{"compound": "LaZnAs2", "space_group": "P4/nmm", "method": "r²SCAN", "reflectance (450 nm) [%]": 43, "reflectance (550 nm) [%]": 34, "reflectance (633 nm) [%]": 30, "reflectance (650 nm) [%]": 31}
{"compound": "Zn3GaAl12", "space_group": "P4/mmm, No. 123", "method": "r²SCAN", "reflectance (450 nm) [%]": 89, "reflectance (550 nm) [%]": 88, "reflectance (633 nm) [%]": 84, "reflectance (650 nm) [%]": 83}
{"compound": "Y5NS4", "space_group": "I4/mmm, No. 139", "method": "r²SCAN", "reflectance (450 nm) [%]": 11, "reflectance (550 nm) [%]": 64, "reflectance (633 nm) [%]": 74, "reflectance (650 nm) [%]": 75}
{"compound": "LaNi9Ge2", "space_group": "I41/amd, No. 141", "method": "r²SCAN", "reflectance (450 nm) [%]": 58, "reflectance (550 nm) [%]": 65, "reflectance (633 nm) [%]": 67, "reflectance (650 nm) [%]": 67}
{"compound": "TaV2N", "space_group": "C2/m", "method": "r²SCAN", "reflectance (450 nm) [%]": 54, "reflectance (550 nm) [%]": 56, "reflectance (633 nm) [%]": 56, "reflectance (650 nm) [%]": 56}
{"compound": "La3Y2Mg", "space_group": "P4/mmm, No. 123", "method": "r²SCAN", "reflectance (450 nm) [%]": 59, "reflectance (550 nm) [%]": 58, "reflectance (633 nm) [%]": 60, "reflectance (650 nm) [%]": 60}
{"compound": "MgRuSi4", "space_group": "I4/mcm, No. 140", "method": "r²SCAN", "reflectance (450 nm) [%]": 50, "reflectance (550 nm) [%]": 51, "reflectance (633 nm) [%]": 52, "reflectance (650 nm) [%]": 52}
{"compound": "NiPd3Se4", "space_group": "P42/m, No. 84", "method": "r²SCAN", "reflectance (450 nm) [%]": 47, "reflectance (550 nm) [%]": 46, "reflectance (633 nm) [%]": 48, "reflectance (650 nm) [%]": 48}
{"compound": "Ta5Rh", "space_group": "Cmmm", "method": "r²SCAN", "reflectance (450 nm) [%]": 57, "reflectance (550 nm) [%]": 61, "reflectance (633 nm) [%]": 62, "reflectance (650 nm) [%]": 64}
{"compound": "Pd7InSb2As2", "space_group": "I4/mmm", "method": "r²SCAN", "reflectance (450 nm) [%]": 62, "reflectance (550 nm) [%]": 66, "reflectance (633 nm) [%]": 68, "reflectance (650 nm) [%]": 69}
{"compound": "Mg4Pd4Pt5", "space_group": "I4/m, No. 87", "method": "r²SCAN", "reflectance (450 nm) [%]": 59, "reflectance (550 nm) [%]": 65, "reflectance (633 nm) [%]": 66, "reflectance (650 nm) [%]": 66}
{"compound": "PdCu4Zn4", "space_group": "I4/mmm, No. 139", "method": "r²SCAN", "reflectance (450 nm) [%]": 46, "reflectance (550 nm) [%]": 70, "reflectance (633 nm) [%]": 85, "reflectance (650 nm) [%]": 87}
{"compound": "Ca7Pt2Ag2", "space_group": "Imm2, No. 44", "method": "r²SCAN", "reflectance (450 nm) [%]": 45, "reflectance (550 nm) [%]": 65, "reflectance (633 nm) [%]": 72, "reflectance (650 nm) [%]": 73}
{"compound": "PtTe", "space_group": "Cmcm", "method": "r²SCAN", "reflectance (450 nm) [%]": 52, "reflectance (550 nm) [%]": 52, "reflectance (633 nm) [%]": 58, "reflectance (650 nm) [%]": 59}
{"compound": "La6Ru2Ga", "space_group": "C2/m, No. 12", "method": "r²SCAN", "reflectance (450 nm) [%]": 58, "reflectance (550 nm) [%]": 59, "reflectance (633 nm) [%]": 57, "reflectance (650 nm) [%]": 56}
{"compound": "FeRhAu", "space_group": "Cmcm, No. 63", "method": "r²SCAN", "reflectance (450 nm) [%]": 57, "reflectance (550 nm) [%]": 60, "reflectance (633 nm) [%]": 61, "reflectance (650 nm) [%]": 61}
{"compound": "Hf3C2P", "space_group": "P63/mmc, No. 194", "method": "r²SCAN", "reflectance (450 nm) [%]": 45, "reflectance (550 nm) [%]": 55, "reflectance (633 nm) [%]": 45, "reflectance (650 nm) [%]": 45}
{"compound": "La2Ag15In2", "space_group": "R-3m, No. 166", "method": "r²SCAN", "reflectance (450 nm) [%]": 55, "reflectance (550 nm) [%]": 66, "reflectance (633 nm) [%]": 72, "reflectance (650 nm) [%]": 73}
{"compound": "La2Rh4PtSn3", "space_group": "P-4m2, No. 115", "method": "r²SCAN", "reflectance (450 nm) [%]": 47, "reflectance (550 nm) [%]": 51, "reflectance (633 nm) [%]": 55, "reflectance (650 nm) [%]": 56}
{"compound": "Hf4CuC3", "space_group": "P63/mmc, No. 194", "method": "r²SCAN", "reflectance (450 nm) [%]": 45, "reflectance (550 nm) [%]": 47, "reflectance (633 nm) [%]": 48, "reflectance (650 nm) [%]": 48}
{"compound": "W4Mo", "space_group": "I4/m, No. 87", "method": "r²SCAN", "reflectance (450 nm) [%]": 52, "reflectance (550 nm) [%]": 57, "reflectance (633 nm) [%]": 55, "reflectance (650 nm) [%]": 55}
{"compound": "Ti3VC2Sb2", "space_group": "P3m1, No. 156", "method": "r²SCAN", "reflectance (450 nm) [%]": 38, "reflectance (550 nm) [%]": 50, "reflectance (633 nm) [%]": 57, "reflectance (650 nm) [%]": 58}
{"compound": "Pt2GaSe3", "space_group": "P-3m1, No. 164", "method": "r²SCAN+rVV10", "reflectance (450 nm) [%]": 52, "reflectance (550 nm) [%]": 50, "reflectance (633 nm) [%]": 51, "reflectance (650 nm) [%]": 52}
{"compound": "L10 PdAu", "space_group": "P4/mmm", "method": "r²SCAN", "reflectance (450 nm) [%]": 50, "reflectance (550 nm) [%]": 57, "reflectance (633 nm) [%]": 60, "reflectance (650 nm) [%]": 61}
{"compound": "Mo3Ir", "space_group": "Pm-3n, No. 223", "method": "r²SCAN", "reflectance (450 nm) [%]": 67, "reflectance (550 nm) [%]": 68, "reflectance (633 nm) [%]": 70, "reflectance (650 nm) [%]": 70}
{"compound": "LaAsSe", "space_group": "Pnma, No. 62", "method": "r²SCAN+rVV10", "reflectance (450 nm) [%]": 40, "reflectance (550 nm) [%]": 35, "reflectance (633 nm) [%]": 35, "reflectance (650 nm) [%]": 36}
{"compound": "CaFeCuC", "space_group": "P4/nmm", "method": "r²SCAN", "reflectance (450 nm) [%]": 45, "reflectance (550 nm) [%]": 44, "reflectance (633 nm) [%]": 50, "reflectance (650 nm) [%]": 51}
{"compound": "BaAgZnBi2", "space_group": "I-4m2, No. 119", "method": "r²SCAN+rVV10", "reflectance (450 nm) [%]": 52, "reflectance (550 nm) [%]": 46, "reflectance (633 nm) [%]": 43, "reflectance (650 nm) [%]": 42}
{"compound": "Pt3CuAg2", "space_group": "P-3m1", "method": "r²SCAN", "reflectance (450 nm) [%]": 55, "reflectance (550 nm) [%]": 61, "reflectance (633 nm) [%]": 66, "reflectance (650 nm) [%]": 67}
{"compound": "BaPt2SnSb", "space_group": "P4/nmm", "method": "r²SCAN", "reflectance (450 nm) [%]": 35, "reflectance (550 nm) [%]": 55, "reflectance (633 nm) [%]": 58, "reflectance (650 nm) [%]": 59}
{"compound": "Ti2VCo3", "space_group": "P4/mmm, No. 123", "method": "r²SCAN", "reflectance (450 nm) [%]": 55, "reflectance (550 nm) [%]": 50, "reflectance (633 nm) [%]": 49, "reflectance (650 nm) [%]": 49}
{"compound": "MgHfZr2N", "space_group": "P4/mmm", "method": "r²SCAN", "reflectance (450 nm) [%]": 50, "reflectance (550 nm) [%]": 47, "reflectance (633 nm) [%]": 51, "reflectance (650 nm) [%]": 52}